DFT results

## cubic Mg2NiCd [No. 225], on the lattice of Mg2NiCu
DFT (PBEsol) results
remark: doubtful
G_VRH: 38.76 GPa
aggregate Young's modulus Y (VRH): 106.3 GPa
Poisson's ratio (Hill): 0.371